Simulation summary

- H adatom on Ir(211) precovered with 2.2 hexafluoroacetylacetonate per nm², 1.82 nm² cell, hfac: hexafluoroacetylacetonate: r2SCAN+rVV10//rev-vdW-DF2 (remark: the same calculation in rev-vdW-DF2 missed its lab check on clean surfaces) ΔE_form, H2(g) reference -0.73 eV
- 4H-SiC [P63mc], N on C's site next to O on C's site, on the hexagonal site of C and the hexagonal site of C, net spin 1 μB at charge +2 and 0 μB at charge +1, in a metastable form at charge +1: HISS (remark: the pair isn't bound at some charges; such values missed their lab check) relaxation energy in charge state +2, from the equilibrium geometry of charge state +1 1.21 eV, S (q = +2, from the q = +1 geometry) 28, energy of the effective phonon mode at charge +2, 1D configuration coordinate for the +2/+1 transition 41 meV, relaxation energy in charge state +1, from the equilibrium geometry of charge state +2 0.68 eV, S (q = +1, from the q = +2 geometry) 17, energy of the effective phonon mode at charge +1, 1D configuration coordinate for the +2/+1 transition 37 meV
- transition state of the gas-phase abstraction Al(CH3CH(CH3)O)(CH3)2 + H → Al(CH3CH(CH2)O)(CH3)2 + H2, doublet path: ωB97X-D3(BJ) breaking carbon–hydrogen bond distance 1.42 Å, Mayer bond order (MBO) of the C–H bond being broken 0.42, H–H distance of the bond being formed 0.93 Å, forming-bond H-H bond order (Mayer) 0.52
- cubic gallium(III) phosphide, copper-for-gallium substitution (Cu_Ga), net spin 2 μB at charge 0 and 1 μB at charge -1: HISS (remark: from an extrapolated curve; such barriers missed their lab check, and real ones can be far lower) classical hole trapping barrier from configuration-coordinate potential energy curves, defect charge -1 before capture 0.13 eV
- rutile stannic oxide, molybdenum-for-tin substitution (Mo_Sn), charge 0, spin 1, about C2h symmetry, nucleus: Sn with 6 O at 2.06 to 2.07 Å, 3.72 Å from the atom with the most spin, mean of 2 alike: HSE (remark: the isotropic part lacks core polarization) isotropic ¹¹⁹Sn hyperfine coupling constant A_iso -84.0 MHz, A_dip(¹¹⁹Sn) (A∥ = A_iso + 2A_dip) -2.29 MHz
- zircon-type ZrSiO4, lanthanum-for-zirconium substitution next to a lanthanum-for-zirconium substitution (La_Zr–La_Zr), charge +2, spin 2, about C2 symmetry, nucleus: O with 1 Si at 1.65 Å and 2 Zr at 2.20 to 2.30 Å, 2.3 Å from the atom with the most spin, mean of 2 alike: HSE (remark: the defect's images may have set the spin's place) smallest-magnitude principal value of the ¹⁷O hyperfine tensor 0.31 MHz, ¹⁷O principal hyperfine coupling constant (middle by magnitude) 0.58 MHz, oxygen-17 hyperfine interaction tensor eigenvalue farthest from zero -35.1 MHz, core-polarization contribution to the ¹⁷O isotropic hyperfine coupling constant 10.1 MHz
- aqueous [Ce(C2H7O7P2)(H2O)7]³⁺, tricapped trigonal prismatic, singlet, ligand bound by 2 phosphoryl O, protonated at alcohol O and phosphoryl O ×3; ligand, in any protonation state: 1-hydroxyethane-1,1-diphosphonate: ωB97M-V/SMD//B3LYP-D4 with 12 explicit outer waters summed IAO partial charge of the outer waters 0.98 e
- ZnF2(110) slab with one more ZnF2 unit, ligand transfer F* + HCl → Cl* + HF, which hands Cl to the added Zn atom (originally bonded to 5 F), 1.65 nm² cell: RPBE//r2SCAN+rVV10 (remark: not checked against measurements) initial-state adsorption energy E_ads (negative values indicate binding) -0.33 eV, energy of reaction from the isolated reactants to the adsorbed products, without desorption -0.75 eV, energy of the separated products relative to the separated reactants, in the most stable surface configuration found -0.33 eV
- fluorinated monoclinic HfO2(-111), with 18.3 F per nm², reaction Hf* + F* + Ga(NMe2)3(g) → Hf(NMe2)* + GaF(NMe2)2(g) at a top Hf atom (originally bonded to 6 F; already out on the surface, 6.3 Å from its lattice site), in a rebuilt form of the surface, 1.31 nm² cell: RPBE//r2SCAN+rVV10 (remark: not checked against measurements; includes a rearrangement of the surface; the surface has many rebuilt forms, and lower ones may exist; the surface is metastable, as it has a lower form) ligand uptake energy (negative = exothermic) 0.89 eV
- CH3N(CH)CHC(CH2)O* → CH3NCHC(CH2)O* + CH* on the Ni/Si-terminated NiSi(010) surface (b < a < c): optB88-vdW//rev-vdW-DF2 (remark: the same calculation in rev-vdW-DF2 missed its lab check) barrier height from the adsorbed reactant to the transition state 1.17 eV
- Hf-doped SrZrO3 perovskite (4 Hf replacing Zr per 8 f.u.), one quasi-random cell, stress-free, space group P-1, pseudocubic axes a ≤ b ≤ c, single domain at 0 K and fixed strain: GGA-PBEsol (remark: the same calculation in r2SCAN+rVV10 missed its lab check) mean static relative permittivity 33.8, static dielectric constant along a 35.2, static relative permittivity along the b axis 32.8, static k value in the c direction 33.3
- Al(111) with Ir in a quarter of its top layer: r2SCAN+rVV10 (remark: the added element's arrangement is assumed) d-band center εd (top-layer Ir, vs. EF) -2.19 eV
- amorphous 1:3:2 indium-gallium-zinc oxide, O atom (bonded to 2 Ga and 2 Zn; 3.27 Å from the defect) at an O vacancy with one H 3.9 Å away (charge -1; as H on metal; the missing O was bonded to 2 Ga and 1 Zn; the metals nearest to the vacant site are Zn at 1.2 Å, Ga at 1.8 Å, Ga at 2.2 Å, Zn at 3.1 Å and Zn at 3.6 Å): LAK on r2SCAN geometries (remark: such values missed their lab check; a learned potential made the glass; metals trap two of the electrons, and in HSE06 such forms are almost never as stable as charge +1; includes a lasting rearrangement of the glass) C_Q(¹⁷O) 2.12 MHz
- gaseous NiMe2(tmeda), name: dimethyl(tetramethylethylenediamine)nickel: ωB97M-V//ωB97X-D3(BJ) singlet–triplet electronic energy gap (ET − ES) 0.33 eV
- clean wz-ZnO(10-10) surface, surface Zn atom (bonded to 3 O, and to Cl of the adsorbate; 0.2 Å below the adsorbate-free surface's top heavy atom) beside the adsorbed product of the step Si2Cl6 → SiCl3* + SiCl3* (SiCl3 = trichlorosilyl), coverage 0.75 per nm²: r2SCAN+rVV10 (remark: the product may have lower forms) Zn-O bond length (min) 1.88 Å, length of the longest zinc–oxygen bond 1.96 Å, surface–adsorbate Zn–Cl bond length 2.56 Å
- a regular Si-Si bond near the interface of SiO2 on Si0.75Ge0.25(001) strained to Si, 1.5 Å into the Si0.75Ge0.25 from interface 1, total charge 0, reaction: Si-Si + HF → Si-F + H-Si: HSE (remark: one path at one site in one model; more than one step, with one saddle converged; not checked against measurements) relative energy of the transition state (zero: separated neutral site and HF gas molecule) 1.76 eV